DFT results

compound & symmetry & case & measured & functional & remark & work function [eV] \\
\hline
Bi3Sb2Te2 & C2/m & (100) slab, 14.4-Å-thick slab & - & BEEF-vdW & - & 4.18 \\
As2CaY2 & P4/mbm & (100) slab, 3.9-Å-thick slab & - & GGA-PBEsol & - & 3.22 \\
EuPd3 & Pm-3m & (111) slab, 9.5-Å-thick slab & - & HSEsol & - & 3.48 \\
DyRuAsO & P4/nmm & (100) surface, 4.0 Å film & - & GGA-PBEsol & - & 4.39 \\
beta-Si2Th & - & (10-11) slab, 10.7-Å-thick slab & - & HSE06 & - & 3.78 \\
AgCu & P4/nmm & (001) slab, 14.0-Å-thick slab & - & HISS & - & 4.22 \\
In2Nb5 & C2/m & (100) slab, 14.9-Å-thick slab & - & optB88-vdW & - & 4.05 \\
Cu2HfSi2 & I4/mmm & (100) slab, 3.7-Å-thick slab & - & r²SCAN & - & 4.41 \\
Au2V3 & I4/mmm & (110) slab, 8.6-Å-thick slab & - & r²SCAN+SOC & - & 4.71 \\
As5Ga2In3 & C2 & (100) slab, 4.7-Å-thick slab & - & r²SCAN & - & 4.34 \\
Mo2N & Pmmn & (100) surface, 7.2 Å film & Mo2N (phase not stated): work function 5.33 eV & r²SCAN & - & 3.97 \\
CoNi4 & R-3m & (10-11) surface, 8.5 Å film & - & GGA-PBEsol & - & 4.87 \\
AgIn2Sc3 & P-3m1 & (10-10) slab, 4.3-Å-thick slab & - & HSEsol & - & 3.59 \\
UBC & Cmcm & (100) surface, 7.2 Å film & - & r²SCAN & - & 3.29 \\
NiAu4Zn3 & P4/mmm & (110) surface, 6.6 Å film & - & r²SCAN & - & 4.82 \\
Rh3V2 & Immm & (110) slab, 6.5-Å-thick slab & - & HSE06 & - & 4.87 \\
Co2LaRu & R3m & (11-20) slab, 6.2-Å-thick slab & - & HSE06 & - & 3.34 \\
Au2GaSb & I-42d & (110) surface, 8.0 Å film & - & rMS-RPBEl & doubtful: the cells may differ in a second way, such as a distortion that only some of them made, so their differences needn't come from the stated change & 4.58 \\
heazlewoodite-type Ni3Se2 & - & (10-10) slab, 6.9-Å-thick slab & - & r²SCAN & - & 5.04 \\
B2PSb & R3m & (11-20) surface, 5.2 Å film & - & vdW-DF-cx & - & 5.35 \\
Al2Co2Ti & - & (100) thin film, ~11 Å thick, outermost Al replaced by Ru & - & GGA-PBEsol & - & 4.46 \\
BiC2Y4Zn & P-6m2 & (11-20) slab, 9.1-Å-thick slab & - & HSE06 & - & 2.86 \\
Ni3WZn2 & P4/mmm & (110) slab, 3.8-Å-thick slab & - & vdW-DF-cx & - & 4.57 \\
SrPd2InSi & P4/nmm & (100) surface, 4.3 Å film & - & optB88-vdW & - & 3.59 \\
In3Ru & P42/mnm & (100) slab, 14.0-Å-thick slab & - & HSE12s & doubtful & 3.87 \\
PtSi2Y3Zn3 & P-62m & (10-10) slab, 17.6-Å-thick slab & - & MS1 & - & 2.88 \\
HfRhPtIn & I-4m2 & (100) surface, 8.4 Å film & - & r²SCAN & - & 4.31 \\
Ni2PtRu3 & Pmma & (100) slab, 5.6-Å-thick slab & - & HSE06 & - & 4.81 \\
In3PdRu2Sc3 & P-62m & (10-10) slab, 13.2-Å-thick slab & - & MS-PBEl & - & 3.71 \\
GeTi & - & (001) thin film, film thickness ~9 Å & - & r²SCAN & - & 3.95 \\
CoGaNbRh & F-43m & (110) slab, 6.4-Å-thick slab & - & HSE06 & doubtful & 4.43 \\
Zr3NbPd2 & P4/mmm & (110) surface, 9.5 Å film & - & HSE06 & - & 3.89 \\